{"compound": "W6PCl17", "space_group": "Imm2", "system": "neutral Cl monovacancy (VCl) (site 3 of 8), 24 atoms per supercell", "method": "PBEsol", "remark": "doubtful", "net spin moment of the cell [μB]": 0.495, "largest spin moment on one atom [μB]": 0.123}
{"compound": "MnSb2Te4", "space_group": "P-1", "system": "In at the Mn position (InMn) (site 2 of 2), 1 of 4 replaced", "method": "PBEsol", "remark": "not the ground state; doubtful: the moment doesn't fit the electron count, so bands are partly filled on this k-mesh", "net spin moment of the cell [μB]": 14.45, "largest spin moment on one atom [μB]": 4.171}
{"compound": "AlSc5N6", "space_group": "Cmmm", "system": "neutral Sc monovacancy (VSc) (site 2 of 3), 24 atoms per supercell", "method": "PBEsol+SOC", "remark": "doubtful: the moment doesn't fit the electron count, so bands are partly filled on this k-mesh", "net spin moment of the cell [μB]": 0.657, "largest spin moment on one atom [μB]": 0.121, "largest orbital moment on one atom, in size [μB]": 0.000}
{"compound": "tetragonal HfSrO3", "space_group": "I4/mcm", "system": "Na at the Hf position (NaHf), x_Na = 12.5%", "method": "r²SCAN", "net spin moment of the cell [μB]": 2.999, "largest spin moment on one atom [μB]": 0.356}
{"compound": "Mg14MnGa", "space_group": "P-6m2", "system": "neutral Ga-on-Mg antisite (next to 1 Ga, 10 Mg and 1 Mn), 48-atom cell", "method": "r²SCAN", "remark": "doubtful", "net spin moment of the cell [μB]": 11.67}
{"compound": "MgCa2Se3", "space_group": "Immm", "system": "As at the Se position (AsSe) (site 2 of 2), 1 of 15 replaced", "method": "TASK", "net spin moment of the cell [μB]": 1, "largest spin moment on one atom [μB]": 0.340}
{"compound": "NbCa3N3", "space_group": "Cmcm", "system": "O at the N position (ON) (6-fold site), 1 of 12 replaced", "method": "r²SCAN", "remark": "doubtful: the moment doesn't fit the electron count, so bands are partly filled on this k-mesh", "net spin moment of the cell [μB]": 0.602, "largest spin moment on one atom [μB]": 0.030}
{"compound": "MoSeTe", "system": "P at the Te position (PTe) in a sheet, 1 of 12 replaced", "method": "r²SCAN+D3(BJ)", "net spin moment of the cell [μB]": 1, "largest spin moment on one atom [μB]": 0.244}
{"compound": "LaVO4", "space_group": "P21/c", "system": "Hf substituting for V, 1 in 4", "method": "PBEsol", "net spin moment of the cell [μB]": 1, "largest spin moment on one atom [μB]": 0.351}
{"compound": "NiRb2S2", "space_group": "Immm", "system": "As at the S position (AsS), x_As = 25%", "method": "BLYP", "net spin moment of the cell [μB]": 1, "largest spin moment on one atom [μB]": 0.300}
{"compound": "MnZnY2O6", "space_group": "C2/m", "system": "neutral Zn monovacancy (VZn), 40 atoms per supercell", "method": "optB86b-vdW+U", "net spin moment of the cell [μB]": 10, "largest spin moment on one atom [μB]": 3.049}
{"compound": "8H-ZnS", "system": "I at the S position (IS) (site 4 of 4), x_I = 12.5%", "method": "mBEEF", "net spin moment of the cell [μB]": 0.969, "largest spin moment on one atom [μB]": 0.273}